Q: What does DFT-r2SCAN give for fluorine at a Σ7 (321)[-111] symmetrical tilt grain boundary in body-centered cubic molybdenum (1.08 solute atoms per nm²) (remark: this method missed its lab check)?
A: The segregation energy from its most stable site in bulk Mo (negative if bound) (most stable site) is -2.70 eV.